Computed values

K2Hf4Ta2N9 (space group #12) by r2SCAN+rVV10 => enthalpy of formation -1.54 eV atom⁻¹
alpha-LiGaO2 (space group R-3m) by r2SCAN+rVV10 => shear modulus 92 GPa, tensile modulus 227 GPa
LaTh3Al8 (space group #191), H interstitial by DFT (r2SCAN) => single-atom hydrogen binding energy in the host 0.43 eV, relaxation volume Ω_rel of an interstitial hydrogen atom -1.3 Å^3, ΔM_tot of the cell on adding one H atom 0.00 μ_B
MgCdTe2 (space group #65) by DFT (r2SCAN) => enthalpy of formation -0.77 eV atom⁻¹
La4Ga2O9 (space group P21/c) by DFT (r2SCAN) => net spin moment 0.00 μB per atom
Ba2CaMoO6 (space group #87) by r2SCAN+rVV10 => enthalpy of formation -3.03 eV atom⁻¹
NaInSe2 (space group R-3m) by DFT (r2SCAN) => ρ 5.10 g/cm³, E_compound − E_competing phases -45 meV per atom, cohesive energy 3.14 eV atom⁻¹
NaLa3Te4 (space group #194) by r2SCAN+rVV10 => theoretical bandgap energy 0.00 eV
Zr3Ga2N2 (space group #187) by DFT (r2SCAN) => enthalpy of formation -1.20 eV atom⁻¹
Ta11Pd20Hg8 (space group #71) by r2SCAN+rVV10 => ρ 14.21 g/cm³, E_compound − E_competing phases 49 meV per atom, cohesive energy 5.10 eV atom⁻¹, electronic density of states at the Fermi level N(E_F) 0.53 per eV per atom
TaSeBr (space group #160) by vdW-DF-cx => net spin moment 0.00 μB per atom
In4SeS3 (space group Pmn21) by evGW0 => theoretical bandgap energy 2.08 eV
LiRhAl2 (space group #63) by DFT (r2SCAN) => ρ 5.03 g/cm³, E_compound − E_competing phases 49 meV per atom, cohesive energy 4.24 eV atom⁻¹, electronic density of states at the Fermi level N(E_F) 0.28 per eV per atom
Ba2P (space group #225) by r2SCAN+rVV10 (remark: the magnetic order is undecided) => maximum on-site magnetic moment 0.07 μ_B, saturation magnetisation μ_0M_s 0.07 T, magnitude of the spin polarisation of the Fermi-level density of states 19 %
CuTiO3 (space group P-1) by r2SCAN+U => bulk elastic modulus 128 GPa
Ba(N3)2 (space group #70) by hybrid DFT (HSE06) => theoretical E_g^dir 5.03 eV, theoretical band gap with SOC 4.95 eV, ρ 2.99 g/cm³, E_compound − E_competing phases 98 meV per atom; vs observed: Ba(N3)2 (P21/m): density = 3.22 g/cm³
K3La2V3O12 (space group #15) by DFT (r2SCAN) => V/N 16.0 Å^3/atom
LiNi5O6(10-1) slab (space group #12) by DFT (r2SCAN) => surface energy σ 1.02 J/m^2
Cs4SnTe3Se (space group #62) by hybrid DFT (HSE06) => theoretical bandgap energy 2.22 eV
CuMgBeInTe4 (space group I-4), interstitial H by the study of a defect (r2SCAN+rVV10, against HSE06's band edges) => defect formation energy for a midgap Fermi level, minimized over the allowed atomic chemical potentials 1.71 eV
Ti4Os5Ge (space group C2/m), (510) surface by DFT (r2SCAN) => surface energy σ 2.94 J/m^2
LiHg2AlO4 (space group #13) by DFT-PBEsol => shear modulus 17 GPa, tensile modulus 46 GPa
Zr2Ni7 (space group #12) by DFT (r2SCAN) => bulk elastic modulus 197 GPa
CuBe3AlO5 (space group #186) by DFT (r2SCAN) => ρ 4.10 g/cm³, E_compound − E_competing phases 5 meV per atom, cohesive energy 6.01 eV atom⁻¹
Cs4SrHgF8 (space group #127) by DFT (r2SCAN) => net spin moment 0.00 μB per atom
Ru7PtB16 (space group #44) by DFT (r2SCAN) => shear modulus 148 GPa, tensile modulus 380 GPa
GeSi4Cl2 (space group P-3m1) by hybrid DFT (HSE06) => theoretical bandgap energy 1.17 eV
LuZnBe(PO4)F4 (space group I-4m2) by hybrid DFT (HSE06) => theoretical E_g^dir 6.31 eV
Ba3Sr9Bi4I4Br8 (space group C2/m), (20-3) surface by DFT (r2SCAN) (remark: may be polar) => surface energy σ 0.40 J/m^2
Ac4Co3MoO12 (space group #14) by r2SCAN+U => net spin moment 0.00 μB per atom
Ni3Pd(001) slab (space group #51) by RPA, on RPBE's structures => hydrogen adsorption energy in the random phase approximation -0.22 eV
SbSe2 (space group #12) by r2SCAN+rVV10 => V/N 29.5 Å^3/atom